DFT results

| Crystal | Space group | System | Theory | Remark | Mean atomic volume [Å³ per atom] |
|---|---|---|---|---|---|
| MnO3Cl | Cmc21, No. 36 | - | MACE-MPA-0+D3(BJ) (machine-learned potential) | doubtful: it relaxed to a cell whose proportions differ from the given one's by over 8% | 19.5 |
| GaSH | P1, No. 1 | - | r2SCAN+D3(BJ) | - | 18.7 |
| Cd2Hg2Se3Te | R3m, No. 160 | - | DFT-PBEsol | - | 30.0 |
| Zr2MoGe2 | P4/mbm | - | AM05 | - | 17.4 |
| A15 Nb3Al | Pm-3n | -1.5% uniaxial strain along [001] | DFT-r2SCAN | - | 17.4 |
| PtCu5Co4 | P3m1 | - | DFT-PBEsol | - | 11.5 |
| SrCaMg2Zn2Ge4 | C222 | +1% uniaxial strain along [001] | DFT-r2SCAN | - | 21.2 |
| WTiSi2C4 | P3m1, No. 156 | ordered P3m1 structure with 30% unlike-atom pairs | PET-OMAD-S (machine-learned potential) | - | 11.6 |
| CaLa2Se3 | P-3m1 | - | SevenNet-0 (machine-learned potential) | - | 27.8 |
| Pb2GeTe4 | P21/m, No. 11 | - | PET-OMat-S (machine-learned potential) | - | 34.8 |
| Pd3Au2Al | Cmmm, No. 65 | -2% equibiaxial strain in (001) | DFT-r2SCAN | - | 15.4 |
| Ir2AgCu3Al2 | R3m, No. 160 | +2% equibiaxial strain in (0001) | DFT-PBEsol | - | 13.7 |